Calculated properties

Task: estimate the LDA result for the (11-20) facet of ZnHf2C in R-3m (film 4.9 angstroms in thickness) (remark: doubtful: it includes the strain energy of another functional's geometry).
Answer: surface formation energy 2.81 J/m2

Task: estimate the PBEsol result for germanium incorporated on the silicon sublattice (GeSi) in Ni3CaSi2 in P6/mmm (1/12 substitution).
Answer: substitutional energy 0.50 eV

Task: estimate the r2SCAN result for a neutral selenium vacancy (VSe) (site 2 of 5) in Pt2TiSSe5 in P3m1 (36-atom host supercell, chemical potentials taken from the elemental phases) (remark: doubtful: it includes the strain energy of another functional's geometry).
Answer: defect formation enthalpy ΔHf 1.82 eV

Task: estimate the r²SCAN+rVV10 result for a neutral fluorine vacancy (VF) (3-fold site) in cotunnite-type MnF2 (supercell of 24 atoms, under manganese-rich conditions) (remark: not the ground state).
Answer: defect formation enthalpy ΔHf 1.43 eV

Q: What does PBEsol give for SnIrMnTi in F-43m?
A: The calculated energy gap is 0.15 eV.

Q: What does HSE06 give for Cd4BeS5 in I-4?
A: The calculated energy gap is 2.61 eV.

Q: What does MS-PBEl give for a neutral scandium vacancy (VSc) (site 3 of 3) in Sc5Se4S in Immm (30-atom supercell)?
A: The density of electronic states g(E) within roughly 0.4 eV on either side of the Fermi level is 0.536 states/eV per atom.

Task: estimate the PBEsol result for the (010) facet of NbTaSnO6 in Cm (film 3.8 angstroms in thickness).
Answer: electron affinity 3.63 eV

Task: estimate the LDA result for a neutral vanadium vacancy (Vac_V) (12-fold site) in V in Pm-3n (32-atom supercell).
Answer: density of electronic states g(E) within roughly 0.4 eV on either side of the Fermi level 1.472 states/eV per atom

Q: What does HSE06 give for a neutral nitrogen vacancy (VN) (next to 3 Ga, 1 In and 2 Sc) in Ga2InScN4 in C2/m (32-atom supercell)?
A: The calculated largest gap near EF is 1.551 eV and the calculated gap between the highest occupied and lowest unoccupied levels is 0.000 eV.

Task: estimate the PBEsol result for GdSr2O4 in Pbam.
Answer: aggregate shear-wave velocity VS 2.688 km s⁻¹ and θD from elastic constants 357.5 K

Task: estimate the r2SCAN result for a neutral Ag-on-Sn antisite (next to 12 Cu) in AgCu8Sn3 in C2 (48-atom cell).
Answer: mean outward NN displacement Δr around the defect -0.020 Å and maximum displacement of a host atom from its unrelaxed position 0.090 Å

Q: What does Hartree-Fock give for Ca3MgC6 in Pm?
A: The θD from elastic constants is 417.1 K.

Q: What does HSE06 give for Au2CuZrTe4 in Fmm2?
A: The calculated energy gap is 0.00 eV.

Task: estimate the HSE12s result for the (100) surface of Pd5Zn2Si in Pbam (5.4 Å film) (remark: doubtful: it includes the strain energy of another functional's geometry).
Answer: surface formation energy 1.35 J/m2

Q: What does SCAN0 give for SnSi in P21?
A: The onset of the high-absorption region (α ≥ 10/μm) is 2.083 eV, the power reflection coefficient at 589 nm is 51.00 %, the real part of the complex refractive index at 589 nm is 5.951, the extinction coefficient at 589 nm is 0.515, the real part of the complex refractive index at 193 nm is 1.004 and the extinction coefficient at 193 nm is 2.911.

Q: What does PBEsol give for Sc2SiTe in R-3m?
A: The density of electronic states g(E) within roughly 0.4 eV on either side of the Fermi level is 0.274 states/eV per atom.

Q: What does HSE06 give for neutral cobalt on the scandium site (CoSc) in CoScBN in P4/nmm (32-atom host supercell, chemical potentials taken from the elemental phases) (remark: doubtful: it includes the strain energy of another functional's geometry)?
A: The defect formation enthalpy ΔHf is 3.46 eV.

Task: estimate the vdW-DF2 result for the (11-20) facet of PdMnS2 in R-3m (film 4.7 angstroms in thickness).
Answer: vacuum work function 4.99 eV

Q: What does PBEsol give for Sn substituting for Ga (site 2 of 3) in Y2RuNi3Ga4 in P-4m2 (1 in 16)?
A: The density of electronic states g(E) within roughly 0.4 eV on either side of the Fermi level is 0.596 states/eV per atom.

Task: estimate the PBEsol result for SiBi3O7 in P63.
Answer: density of electronic states g(E) within roughly 0.4 eV on either side of the Fermi level 0.404 states/eV per atom

Q: What does MACE-MPA-0 (machine-learned potential) give for the (100) surface of RbNa2SbO4 in I-42m (5.9 Å film)?
A: The surface formation energy is 0.42 J/m2.

Task: estimate the BEEF-vdW result for gallium incorporated on the zinc sublattice (GaZn) in ZnHgSe2 in I-42d (1/8 substitution) (remark: doubtful: it includes the strain energy of another functional's geometry).
Answer: substitutional energy 0.48 eV

Q: What does r2SCAN give for silicon incorporated on the antimony sublattice (Si_Sb) in VZr6Sb2 in P31m (1/6 substitution)?
A: The density of electronic states g(E) within roughly 0.4 eV on either side of the Fermi level is 0.817 states/eV per atom.